the gas-phase dissociation NbEtCl4⁻ → NbCl4⁻ + C2H5 | ωB97M-V//ωB97X-D3(BJ) (remark: not checked against measurements) | dissociation energy at 0 K: 1.67 eV